Compound  Case  Theory  Work function [eV]
(10-10)-oriented hexagonal Laves phase GdOs2 surface  slab thickness = 13.7 Å  DFT (r2SCAN)  3.2